Computed values

Calculations on hexagonal Ga2Se3 (gallium(III) selenide) [P6_1] with a fit to the RPA's screening (on r2SCAN's bands) yield an inverse range of the dielectric screening of 1.19 Å⁻¹.
With r2SCAN, we obtain for monoclinic Ga3Zn4Co8Ge [C2/m] a minimum anti-site pair energy of -0.13 eV.
With r2SCAN+rVV10, we obtain for trigonal ordered Mg0.2Hg0.8Te [P3m1] an atomic volume of 34.5 Å^3/atom.
With G0W0 with spin-orbit coupling, we obtain for monoclinic HgP [C2/m] a calculated band-gap energy of 0.83 eV.
With r2SCAN, against HSE06's band edges, we obtain for a N_S center in monoclinic GaCdCuS3 [Cm] an acceptor level above the VBM of 0.60 eV, a distance of the deepest charge transition level from the closer band edge of 0.60 eV, a defect PL peak position of 0.72 eV and a classical capture barrier height in the configuration coordinate diagram of 1.44 eV.
With r2SCAN, we obtain for orthorhombic Al5Ni2La [Immm] a density of 4.78 g/cc, a signed distance to the hull of all other phases (positive above) of -33 meV atom⁻¹, a cohesive energy Ec of 4.54 eV atom⁻¹ and a N(EF) of 0.31 per eV per atom.
With r2SCAN, we obtain for NiAs-type PtSn [P63/mmc] a net magnetization of 0.00 μ_B/atom.
Calculations on β-NaFeO2-type magnesium silicon nitride with r2SCAN (remark: no self-trapped carrier was found) yield a stabilization energy due to electron self-trapping of 0.00 eV and an electron self-trapping energy at a metal or metalloid site of 0.00 eV.
Calculations on interstitial O in Ti3SiN [Cmcm] with revTPSS yield an E_bind (single O interstitial) of 2.78 eV, an excess volume of the cell with one added O atom over the pristine cell of 7.0 Å³ and a change in total cell magnetisation on addition of one oxygen atom of 0.00 μB.
Calculations on orthorhombic PtMg2Ba [Cmcm] with r2SCAN yield an atomic volume of 26.8 Å^3/atom.
With r2SCAN+rVV10, we obtain for orthorhombic SnO (tin monoxide) [Pmn2_1] a barrier height for layer gliding of 5.57 meV/Å^2 and a sliding barrier ΔE_slide (larger value if there are two inequivalent gaps) of 5.57 meV/Å^2.
With DD-r2SCANH with spin-orbit coupling, we obtain for triclinic PbCa2Si3O9 [P-1] a minimum direct energy gap less the fundamental gap with the dielectric-dependent hybrid DD-r²SCANH of 0.00 eV.
Calculations on interstitial Ni in Hf4AuC2N [R-3m] with PBEsol yield an E_bind (single Ni interstitial) of -0.45 eV, an excess volume of the cell with one added Ni atom over the pristine cell of 8.4 Å³ and a change in total cell magnetisation on addition of one nickel atom of 0.00 μB.
With r2SCAN, we obtain for a V_O^0 center in orthorhombic TaAcO4 [Cmc2_1] (O-rich) a defect formation energy of 6.63 eV.
With an optimally tuned hybrid (PBE-based, with a spin-orbit correction), we obtain for Na2Nb4O11 [Cc] a calculated lowest direct band gap minus fundamental band gap from the optimally tuned hybrid of 0.18 eV.
With HSE06, we obtain for tetragonal NbNiLiO4 [P4_322] a calculated minimum vertical gap between the valence and conduction bands of 4.76 eV, a density of 4.80 g/cc and a signed distance to the hull of all other phases (positive above) of 23 meV atom⁻¹.